Computed values

Sr₂TiNbO₆ (P4/mmm); LDA (remark: doubtful: it includes the strain energy of another functional's geometry); ΔE_f: -3.63 eV atom⁻¹